- alpha-La2W2O9, Y replacing La (Y_La) (site 1 of 2), substitution level 1/4: DFT-HSE06 computed widest band gap in the vicinity of the Fermi level 4.446 eV, computed energy of the lowest unoccupied state relative to the highest occupied state 4.446 eV
- BaScAsO5 [C2/c, monoclinic], neutral O vacancy (V_O) (site 2 of 3), simulation box of 32 atoms: DFT-r2SCAN computed widest band gap in the vicinity of the Fermi level 3.762 eV, computed energy of the lowest unoccupied state relative to the highest occupied state 3.762 eV
- Ge6SSe3Te2 [P1], Sb substituting for Te (site 2 of 2), 1 in 8: DFT-PBEsol computed widest band gap in the vicinity of the Fermi level 0.217 eV, computed energy of the lowest unoccupied state relative to the highest occupied state 0.000 eV
- Hg2ZnS3 [C2, monoclinic], Cu replacing Hg (Cu_Hg), substitution level 1/8: DFT-HSE06 computed widest band gap in the vicinity of the Fermi level 1.074 eV, computed energy of the lowest unoccupied state relative to the highest occupied state 1.050 eV, total magnetization of the cell 1 μ_B, maximum atom-resolved spin moment 0.468 μ_B
- ordered Sc0.5Ga0.25Al0.25N [Cm, monoclinic], Si replacing Al (Si_Al), substitution level 1/4: DFT-HSE06 computed widest band gap in the vicinity of the Fermi level 2.248 eV, total magnetization of the cell 1 μ_B, maximum atom-resolved spin moment 0.138 μ_B
- ordered W0.25Mo0.75Se1.25Te0.75 [Pm, monoclinic]: r2SCAN+rVV10 computed widest band gap in the vicinity of the Fermi level 0.872 eV, computed energy of the lowest unoccupied state relative to the highest occupied state 0.872 eV
- ordered Cd0.75Zn0.25Se0.5Te0.5 [Amm2, orthorhombic], neutral Se vacancy (V_Se) (next to 2 Cd and 2 Zn), simulation box of 32 atoms: DFT-PBEsol computed widest band gap in the vicinity of the Fermi level 1.005 eV, computed energy of the lowest unoccupied state relative to the highest occupied state 1.005 eV
- MgZnGe3O8 [Cm, monoclinic], neutral native Mg interstitial (Mg_i), simulation box of 26 atoms: DFT-HSE06 computed widest band gap in the vicinity of the Fermi level 3.405 eV, computed energy of the lowest unoccupied state relative to the highest occupied state 3.405 eV
- thortveitite-type Sc2Ge2O7: r2SCANh computed widest band gap in the vicinity of the Fermi level 6.129 eV, computed energy of the lowest unoccupied state relative to the highest occupied state 6.129 eV
- In2GaAl3Sb6 [P1, triclinic], neutral Sb vacancy (V_Sb) (site 1 of 3), simulation box of 36 atoms: DFT-r2SCAN computed widest band gap in the vicinity of the Fermi level 0.297 eV, computed energy of the lowest unoccupied state relative to the highest occupied state 0.000 eV
- Y3Sc4InN8 [Cm, monoclinic]: TPSSh computed widest band gap in the vicinity of the Fermi level 1.124 eV, computed energy of the lowest unoccupied state relative to the highest occupied state 1.124 eV
- SnSb2Te4 [R-3m, rhombohedral], Ge replacing Te (Ge_Te) (3-fold site), substitution level 1/16: DFT-HSE06 computed widest band gap in the vicinity of the Fermi level 0.237 eV, computed energy of the lowest unoccupied state relative to the highest occupied state 0.000 eV